Simulation summary

Task: estimate the ωB97X-D3(BJ) result for the transition state of the gas-phase abstraction CuCl + SiCl3 → Cu + SiCl4 (doublet reaction channel).
Answer: d(Cu–Cl) of the breaking bond 2.34 Å, Mayer bond order for the Cu-Cl bond being cleaved 0.44, Si···Cl separation in the nascent bond 2.25 Å and MBO(Si···Cl) for the bond being formed 0.77

Task: estimate the ωB97X-D3(BJ) result for the gas-phase ligand exchange CuCl + Al(N(CH3)2)3 → Cu(N(CH3)2) + Al(N(CH3)2)2Cl.
Answer: reacting Cu-Cl bond length in reactant 1 2.08 Å, Mayer's bond order for the reacting copper-chlorine bond in the first-listed reactant 0.94, net charge on the Cu atom in reactant 1 by Hirshfeld partitioning 0.42 e, r(Al-N) for the reacting bond of reactant 2 1.78 Å, Al-N Mayer BO (reacting bond, reactant 2) 1.11 and Hirshfeld charge on Al in the second reactant 0.58 e

Task: estimate the ωB97X-D3(BJ) result for the gas-phase protolysis Cu(hfac)(vtms) + HCl → Cu(vtms)Cl + Hhfac (Hhfac: hexafluoroacetylacetone (enol), hfac: hexafluoroacetylacetonate, vtms: vinyltrimethylsilane, SiC5H12).
Answer: Cu-Cl distance (new bond, first product) 2.10 Å, Mayer bond index for the Cu-Cl bond formed in the first product 0.94, Hirshfeld atomic charge of copper in product 1 0.36 e, H–O internuclear separation for the new bond in the second-listed product 0.99 Å and Mayer bond order (MBO) of the newly formed H–O bond in the second product 0.88

Q: What does ωB97X-D3(BJ) give for gaseous CuCl(CNMe) (name: chloro(methyl isocyanide)copper)?
A: The Cu–Cl separation is 2.099 Å, the distance between the central Cu atom and a coordinating C atom is 1.847 Å and the θ(C–Cu–Cl) is 180 °.